Calculated properties

r²SCAN predicts that a C-for-N substitution (site 2 of 2) in TaNbN (Cm, #8) (16.7% C substitution) (remark: doubtful: the average over energy may be far from the value at the Fermi level itself, and can even change the other way) has a density of states within about 0.4 eV of the Fermi level of 0.330 states/eV per atom.